At the CCSD(T)//ωB97X-D3(BJ) level, the gas-phase dissociation Htriaz → triaz + H (parent molecule: 1,3-diisopropyltriazene, triaz: the neutral radical of the 1,3-diisopropyltriazenido ligand) (remark: not checked against measurements) shows a bond dissociation energy at 0 K of 3.90 eV. At the r2SCAN with semicore states level, an O atom (bonded to 2 In and 2 Ga at 1.89 to 2.42 Å) in amorphous oxide with a metal composition of In:Ga:Zn = 2:3:1 (pristine structure from quench run 3) (remark: such values missed their lab check; a learned potential made the glass) shows a ¹⁷O quadrupolar coupling constant C_Q of 2.06 MHz. According to DD-r2SCAN, an aluminum–fluorine defect pair (Al$_{\mathrm{Si}}$–F$_{\mathrm{i}}$) in 4H-silicon carbide in P6$_3$mc (at the h site of Si, total magnetic moment 0 μ_B for q = 0 and 1 μ_B for q = -1, metastable configuration for q = 0) (remark: a lower electronic state was found; one charge is never the lowest (negative U); such values missed their lab check) has a Franck-Condon photoionization energy for electron release from charge -1 of 3.45 eV and a vertical emission energy for radiative hole capture at charge state -1 of 0.05 eV. At the DD-PBE0 on HSE06 geometries level, S on O's site in α-Al2O3 in R-3c (charge +1, spin 1/2, about C2 symmetry, nucleus: Al with 5 O at 1.77 to 2.06 Å and 1 S at 2.13 Å, 2.13 Å from the atom with the most spin, mean of 2 alike) (remark: this charge is never the stable one) shows an aluminum-27 nuclear quadrupole coupling eQV_zz/h of -10.0 MHz and a ∫(ρ↑ − ρ↓) dV over the atom's Voronoi cell of -0.003 electrons. At the r2SCAN+rVV10 level, GaN(10$\bar{1}$0) whose top Ga and N atoms carry one OH and one H respectively, after adsorbing 8.1 HF per nm² (0.99 nm² supercell) (remark: a rebuilt layer, which a real surface needn't reach; from a provisional projection) shows a mean ICOHP of the intact Ga–N back bonds before modification, for surface Ga bonded to 1 F of the added atoms of -5.52 eV and an avg. ICOHP (Ga–N back bonds, intact), after modification, surface Ga bound to 1 added F of -5.76 eV. At the HSE06 hybrid DFT level, a sulfur–zirconium defect pair (S$_{\mathrm{N}}$–Zr$_{\mathrm{Al}}$) in aluminum nitride (AlN) (charge 0, spin 1, about C3v symmetry, nucleus: Al with 4 N at 1.83 to 1.91 Å, 3.2 Å from the atom with the most spin, mean of 6 alike) shows a ∫(ρ↑ − ρ↓) dV over the atom's Voronoi cell of 0.023 electrons, a l = 0 projected spin population in the atom's PAW sphere of 0.001 electrons, a spin-up minus spin-down p occupation in the atom's PAW sphere of 0.003 electrons and a d-projected spin magnetization within the atom's PAW sphere of 0.002 electrons. According to r2SCAN meta-GGA, a tungsten–yttrium defect pair (W$_{\mathrm{Hf}}$–Y$_{\mathrm{Hf}}$) in ordered Hf$_{0.5}$Zr$_{0.5}$O$_2$ in Pc (polar orthorhombic, layer-by-layer Hf/Zr ordering on (001), defect charge +1) has a q$_{Bader}$(O) for one atom 3.1 Å from the defect center of -1.34 e, a q$_{Bader}$(Zr) for one atom 3.1 Å from the defect center of 2.68 e, a q$_{Bader}$(O) for one atom 3.2 Å from the defect center of -1.25 e, a q$_{Bader}$(O) for one atom 3.7 Å from the defect center of -1.23 e, a q$_{Bader}$(O) for one atom 3.8 Å from the defect center of -1.33 e and an average Bader charge of 2 O atoms 3.9 Å from the defect center of -1.33 e. At the transition-state theory on r2SCAN+rVV10 level, a single Zn atom adsorbed at the B step edge (triangular microfacet) of Au(111) (remark: this method missed its lab check on barriers) shows a k$_{terrace}$ per path for hopping (T = 25 °C) of 1.8e+10 s⁻¹ and a k$_{terrace}$ per path for hopping (T = 100 °C) of 4.6e+10 s⁻¹. According to ωB97M-V/SMD//B3LYP-D4, the aqueous cleavage of the Si-F bond of Si(SiH3)3-F (a cluster model of silicon after a halogen's etch) by water (6 further explicit waters, in pure water, associative path) (remark: this method missed its lab check; no saddle was found, so a constrained structure stands in for it) has an electronic energy of the second saddle point (Si-F breaking) relative to the separated-reactant asymptote of -1.4 kJ/mol. According to G0W0@ωB97X-D3(BJ)//ωB97X-D3(BJ), gaseous ZrCl3(acac) (name: (acetylacetonato)trichlorozirconium) (remark: not checked against measurements) has a vertical ionization energy from occupied level 7 (counted from the HOMO, degenerate levels as one) of 11.9 eV, a vertical ionization energy from occupied level 8 (counted from the HOMO, degenerate levels as one) of 12.2 eV, a vertical ionization energy from occupied level 9 (counted from the HOMO, degenerate levels as one) of 12.3 eV, a vertical ionization energy from occupied level 10 (counted from the HOMO, degenerate levels as one) of 12.7 eV, a vertical ionization energy from occupied level 11 (counted from the HOMO, degenerate levels as one) of 12.7 eV and a vertical ionization energy from occupied level 12 (counted from the HOMO, degenerate levels as one) of 13.7 eV. At the transition-state theory on PBEsol level, an isolated Ni adatom at the A-type step (square microfacet) of Pd(111) (remark: the same calculation in r2SCAN+rVV10 missed its lab check on barriers; the prefactor is assumed, and may be tenfold off) shows a step-down rate per path via exchange with a step-edge atom at 25 °C of 1.2e+07 s⁻¹, a step-down rate per path via exchange with a step-edge atom at 100 °C of 1.4e+08 s⁻¹, a step-down rate per path via exchange with a step-edge atom at 250 °C of 2.4e+09 s⁻¹ and a step-down rate per path via exchange with a step-edge atom at 400 °C of 1.2e+10 s⁻¹. According to ωB97M-V/C-PCM//B3LYP-D4, the aqueous cleavage of the Ge-N bond of GeF3-NH2 (a cluster model of the oxidised surface of a nitride of Ge) by HF (3 further explicit waters, etchant at 1 mol/L, associative path) (remark: this method missed its lab check) has a Gibbs energy of the fourth transition state relative to the separated reactants, Ge-N breaks and 3 H transfers, 25 °C of -5.8 kJ/mol and a Gibbs energy ΔG of the post-reactive complex relative to the reactants at infinite separation (25 °C) of -96.2 kJ/mol. According to r2SCAN with HSE06 band edges, erbium replacing aluminum in cubic ordered Ga$_{0.75}$Al$_{0.25}$P in P$\bar{4}$3m (atomically ordered alloy, growth limit most favourable to defect formation, erbium and aluminum chemical potentials of -2.61 and -0.44 eV, respectively, measured from the elements) (remark: the guest's 4f shell is frozen; not checked against measurements) has a defect formation energy at the valence band maximum (q = 0) of 2.43 eV and a defect formation energy E^f for a mid-gap Fermi level of 2.43 eV. According to HSE06 on r2SCAN geometries, an O atom (bonded to 2 In and 1 Zn; 3.73 Å from the defect) at an O vacancy holding one H (charge -1; as H on metal; the missing O was bonded to 3 In and 1 Zn; nearest metals In at 2.1 Å, In at 2.1 Å, In at 2.4 Å, Zn at 2.4 Å and Zn at 3.0 Å) in amorphous InGaZnO$_4$ (a-InGaZnO$_4$) (remark: such values missed their lab check; a learned potential made the glass; it may ionize in a larger cell; metals trap two of the electrons, and in HSE06 such forms are almost never as stable as charge +1) has a ¹⁷O quadrupolar coupling constant C_Q of 5.03 MHz. At the HSE06 hybrid DFT level, an aluminum–fluorine defect pair (Al$_{\mathrm{Si}}$–F$_{\mathrm{i}}$) in α-quartz silica in P3$_2$21 (most favourable atomic arrangement for each defect charge) (remark: the pair may not be bound; not checked against measurements) shows a trace of the relaxation volume tensor for q = -2, E$_F$ at the VBM of 39.3 Å^3, a relaxation volume for q = -2, E$_F$ at the CBM of 5.6 Å^3, a change in formation energy per unit tensile biaxial strain in the (001) plane for charge state -2 with the Fermi level at the valence band maximum of -145 meV/%, a rate of change of the formation energy with uniaxial-stress tensile strain along [100], q = -2, Fermi energy at the valence band edge, lowest value over orientations of -96 meV/% and a max. dE_f/dε over orientations (uniaxial stress ∥ [100], tensile ε > 0, q = -2, E$_F$ = E$_{VBM}$) of -54 meV/%. At the HISS level, an N vacancy with added 2 F near the interface of Al2O3 on Al0.25Ga0.75N(0001) (1.5 Å into the Al0.25Ga0.75N from interface 1, the Ga face, (0001), of Al0.25Ga0.75N against Al2O3) (remark: one site in one model; includes a wider rearrangement of the stack; the same calculation in HSE06 missed its lab check) shows a defect transition level (+1/-1) above E$_V$ of Al$_{0.25}$Ga$_{0.75}$N of 3.55 eV. According to HSE06 hybrid DFT, a chlorine–magnesium defect pair (Cl$_{\mathrm{O}}$–Mg$_{\mathrm{Ga}}$) in β-gallium(III) oxide (charge +1, spin 1/2, on the O site with 3 Ga at a mean 1.91 Å and the Ga site with 6 O at a mean 2.00 Å, about C1 symmetry, nucleus: Mg with 5 O at 1.95 to 2.17 Å and 1 Cl at 2.40 Å, part of the defect, 2.17 Å from the atom with the most spin) has a ∫(ρ↑ − ρ↓) dV over the atom's Voronoi cell of -0.004 electrons, a l = 0 projected spin population in the atom's PAW sphere of -0.001 electrons and a spin-up minus spin-down p occupation in the atom's PAW sphere of -0.001 electrons. At the PBEsol ΔSCF on r2SCAN+rVV10 geometries level, a surface Si atom (bonded to 3 N, and to C of the adsorbate; 1.2 Å below the adsorbate-free surface's top heavy atom) beside reacted HfCp2Me2 (split into C11H13FHf (with F from the slab, with no bond to the surface) and CH3 (on Si)) on β-Si3N4(0001) with 6.0 F and 6.0 NH per nm² (coverage 0.67 per nm²) (remark: its lab check passed, but had no case like this; other products may be lower) shows a Si 2p3/2 BE (vs. E$_{vac}$ of the adsorbate-free surface, one-point calibration to experiment) of 106.35 eV and a Si 2p3/2 binding energy shift relative to the substrate peak of -0.28 eV. At the DFT-LDA level, wurtzite SrO in which 4 Sr atoms are replaced by Be, in 16 formula units (single quasirandom atomic arrangement, relaxed to σ$_{ij}$ = 0) (remark: not checked against measurements; the wurtzite cell is probably only metastable; the wurtzite cell's phonons weren't tested) shows a polymorph energy relative to rock salt of 94.6 meV per formula unit. According to r2SCAN+rVV10//rev-vdW-DF2, an adlayer of atomic Ru on Al/Ru-terminated RuAl(110) (1.01 nm² cell) (remark: not checked against measurements; lies above a mixture of thinner and denser layers in rev-vdW-DF2; the energy of spin polarization is rev-vdW-DF2's; the program warned about an electronic state; the slab's lower magnetic state isn't used) has an integral formation energy per adsorbate at 5.9 nm⁻², Ru(s) reference of 1.05 eV and an integral formation energy per adsorbate at 7.9 nm⁻², Ru(s) reference of 0.88 eV. At the rev-vdW-DF2 level, the reaction CHCHCHCHCCH* → CHCCHCHCCH* + H* on W(110) (remark: not checked against measurements) shows an energy change of the surface reaction, each species adsorbed on its own of -1.10 eV. At the HISS level, fluorine replacing oxygen in bromellite (beryllium oxide) (net spin moment: 1 μB for charge -2, 0 μB for charge -3, metastable defect configuration for charge -3) (remark: one charge is never the lowest (negative U); such values missed their lab check) shows a Franck-Condon photoionization energy for electron release from charge -3 of 2.96 eV and a vertical emission energy for radiative hole capture at charge state -3 of 7.89 eV. According to rev-vdW-DF2, the reaction Cu(Me-amd)* + H* → Cu* + HMe-amd* on Al/Cu-terminated θ-CuAl2(101) (HMe-amd: N,N'-dimethylacetamidine, Me-amd: N,N'-dimethylacetamidinate) (remark: this method missed its lab check) has a reaction barrier referenced to the separately adsorbed reactants of 1.31 eV. At the HSE06 ΔSCF on r2SCAN+rVV10 geometries level, an Al atom (in C2H6Al; bonded to 2 C, and to O of the surface) of the adsorbed product of the step O-H* + AlMe3 → O-AlMe2* + CH4 on (100) surface of Si$_{0.5}$Ge$_{0.5}$ with each dimer capped by OH at silicon and H at germanium, the groups alternating sides along the row (coverage 0.82 × 10¹⁴ cm⁻²) (remark: its lab check passed, but had no case like this; one random arrangement of the alloy; its calibration, in a metal, may not carry over; the product may have lower forms) shows an Al 2p3/2 BE (vs. E$_{vac}$ of the adsorbate-free surface, one-point calibration to experiment) of 78.61 eV.